Q: What does r2SCAN+rVV10 give for trigonal NaAgNpCl6 in P-31c?
A: The CBM effective mass is 26.00 m₀.

Q: What does r²SCAN give for cubic Sr4CaRu3O12 in Im-3m?
A: The magnetic moment is 0.00 Bohr magnetons per atom.